Calculated properties

Compound, Space group, Case, Theory, Remark, Result
NbS2F2, P-1, -, SG4, doubtful, orientationally averaged effective hole mass (harmonic average) 3.817 mₑ
WSSe, Pmma, "free-standing 2D crystal, 2L", rVV10, -, orientationally averaged effective hole mass (harmonic average) 1.092 mₑ
YGaF6, Fm-3m, -, r2SCAN, doubtful, orientationally averaged effective hole mass (harmonic average) 3.885 mₑ
SnZrSe4, Cmc2_1, "free-standing 2D crystal, 2L", rVV10, -, orientationally averaged effective hole mass (harmonic average) 0.432 mₑ
Ga3Al2N3As2, C2, -, AK13, doubtful, orientationally averaged effective hole mass (harmonic average) 0.558 mₑ
WMoS3Se, C2/m, "sheet, 1 layer", rVV10, doubtful, orientationally averaged effective hole mass (harmonic average) 0.534 mₑ
ordered RbKAgAs0.75P0.25, Cm, -, r2SCAN, doubtful, orientationally averaged effective hole mass (harmonic average) 2.703 mₑ
SnPb3O6, R-3, -, r2SCAN+rVV10, -, orientationally averaged effective hole mass (harmonic average) 1.302 mₑ
Pb2MgS2Se, P-3m1, -, r2SCAN, -, orientationally averaged effective hole mass (harmonic average) 0.256 mₑ
ordered Cd0.8Zn0.2Se0.2Te0.8, Cm, -, r2SCAN, -, orientationally averaged effective hole mass (harmonic average) 0.224 mₑ
SnZrBr6, C2/m, "sheet, 1 layer", GLLB-SC, -, orientationally averaged effective hole mass (harmonic average) 0.336 mₑ
GaCaI3, C2/m, -, PBEsol, -, orientationally averaged effective hole mass (harmonic average) 0.927 mₑ; VRH shear modulus G 6.21 GPa; E_VRH 15.72 GPa; νH 0.266; longitudinal acoustic velocity (polycrystalline average) 2.160 km/s
Sn3HfS5Se3, Pm, -, rVV10, doubtful: the gap is so narrow that the bands may be inverted, orientationally averaged effective hole mass (harmonic average) 0.438 mₑ
Au4InTlK2I8, P222, -, MGGAC, -, orientationally averaged effective hole mass (harmonic average) 1.234 mₑ
ordered Mg0.5Cd0.5Te0.25S0.75, Cm, -, SOGGA, doubtful, orientationally averaged effective hole mass (harmonic average) 0.401 mₑ
PdRb2O2, Cmc2_1, -, r2SCAN-L, -, orientationally averaged effective hole mass (harmonic average) 2.299 mₑ
Ba6Hf3ZrO14, Amm2, -, r2SCAN, doubtful, orientationally averaged effective hole mass (harmonic average) 1.467 mₑ
ordered ZnSn0.25Ge0.75N2, P1, -, r2SCAN, -, orientationally averaged effective hole mass (harmonic average) 0.496 mₑ; excess enthalpy over a mechanical mixture of Pna21 ZnGeN2 and Pna21 ZnSnN2 11.37 meV/atom
ordered LiMg1.5Cd0.5ScTe4, C2, -, r2SCAN, doubtful, orientationally averaged effective hole mass (harmonic average) 1.075 mₑ
Al3In3ScN7, Cm, -, PBEsol, -, orientationally averaged effective hole mass (harmonic average) 0.939 mₑ
ordered PbS0.25Te0.25Se0.5, P2_1/m, -, r2SCAN, doubtful, orientationally averaged effective hole mass (harmonic average) 0.143 mₑ
MoZnN2, P6_3/mmc, -, LDA, doubtful: the gap is so narrow that the bands may be inverted, orientationally averaged effective hole mass (harmonic average) 0.810 mₑ
Pb2CdBa3Sr2Te8, C2/m, -, PBEsol, doubtful, orientationally averaged effective hole mass (harmonic average) 0.399 mₑ
Hg2Ag3CuSi2S8, P1, -, r2SCAN, -, orientationally averaged effective hole mass (harmonic average) 0.691 mₑ; excess enthalpy over a mechanical mixture of Pmn21 Cu2HgSiS4 and Pmn21 Ag2HgSiS4 6.543 meV/atom